RbScS2 (R-3m, No. 166), (11-20) face, t_film = 5.7 Å by r2SCAN meta-GGA → surface energy 0.6 J/m^2
CsCaSbCl6 (P312), (11-20) surface, 10.5 Å film by DFT (PBEsol) → surface energy 0.2 J/m^2
Ta2WSi2 (P4/mbm), (100) surface, 13.1 Å film by MACE-MPA-0 (machine-learned potential) → surface energy 2.6 J/m^2
Sc3RhAl3Sn2 (P-62m, No. 189), (10-10) face, t_film = 12.0 Å by HSE06 hybrid DFT (remark: doubtful: it includes the strain energy of another functional's geometry) → surface energy 1.1 J/m^2
Ba3MnN3 (P6_3/m, No. 176), (0001) face, t_film = 5.4 Å by PET-OMat-S (machine-learned potential) → surface energy 0.3 J/m^2
Ti2Ta2Ru3Cu (R3m, No. 160), (11-20) face, t_film = 4.4 Å by r2SCAN meta-GGA → surface energy 2.2 J/m^2
MgPd4Sn2 (R-3m, No. 166), (0001) face, t_film = 7.2 Å by DFT (PBEsol) → surface energy 0.8 J/m^2
In2AlAs3 (P6_3mc, No. 186), (10-10) face, t_film = 3.6 Å by r2SCAN meta-GGA → surface energy 0.5 J/m^2
InGa2As2Sb (Cm, No. 8), (0 1 0) face, t_film = 10.5 Å by PET-OMat-S (machine-learned potential) → surface energy 0.4 J/m^2
AgCrTe2 (R-3m), (11-20) surface, 7.9 Å film by DFT-LDA (remark: doubtful: it includes the strain energy of another functional's geometry) → surface energy 0.5 J/m^2
Pd6SnSb2 (P-62m, No. 189), (10-10) face, t_film = 6.4 Å by r2SCAN meta-GGA → surface energy 1.1 J/m^2
Ir2Sn3 (C2/c, No. 15), (0 1 0) face, t_film = 9.0 Å by DFT-LDA (remark: doubtful: it includes the strain energy of another functional's geometry) → surface energy 1.3 J/m^2
CsLaTe2 (R-3m), (11-20) surface, 11.7 Å film by r2SCAN meta-GGA → surface energy 0.4 J/m^2
MgSc2B6 (P6/mmm, No. 191), (10-10) face, t_film = 14.0 Å by mBEEF (remark: doubtful: it includes the strain energy of another functional's geometry) → surface energy 2.9 J/m^2
alpha-LiBi, (1 1 0) face, t_film = 7.1 Å by optB86b-vdW (remark: doubtful: it includes the strain energy of another functional's geometry) → surface energy 0.5 J/m^2
Mn3Fe4Co2Ni (Pmmm, No. 47), (1 1 0) face, t_film = 6.0 Å by PET-OMat-S (machine-learned potential) → surface energy 2.2 J/m^2
Mg2Rh (I4/mmm), (110) surface, 11.2 Å film by DFT (PBEsol) → surface energy 1.5 J/m^2
VCr8 (I4/mmm, No. 139), (1 0 0) face, t_film = 8.5 Å by HSE06 hybrid DFT (remark: doubtful: it includes the strain energy of another functional's geometry) → surface energy 4.1 J/m^2
Nb3Pd (Cmmm, No. 65), (0 1 0) face, t_film = 4.4 Å by DFT (PBEsol) → surface energy 2.3 J/m^2
Pb3SeTe2 (Pmmn, No. 59), (0 1 0) face, t_film = 12.7 Å by HSE06 hybrid DFT → surface energy 0.1 J/m^2
SrCaSb (I4/mmm, No. 139), (1 0 0) face, t_film = 12.1 Å by r2SCAN+D3(BJ)+SOC (remark: doubtful: it includes the strain energy of another functional's geometry) → surface energy 0.9 J/m^2
Y5PtAu4 (P4/mmm, No. 123), (1 1 0) face, t_film = 7.5 Å by PET-OMat-S (machine-learned potential) → surface energy 0.9 J/m^2
Mg4ScSe5 (I4/mmm, No. 139), (0 0 1) face, t_film = 13.7 Å by HSE06 hybrid DFT (remark: doubtful: it includes the strain energy of another functional's geometry) → surface energy 0.4 J/m^2
TiIrO4 (I4_1md, No. 109), (1 1 0) face, t_film = 6.9 Å by SevenNet-0 (machine-learned potential) → surface energy 0.8 J/m^2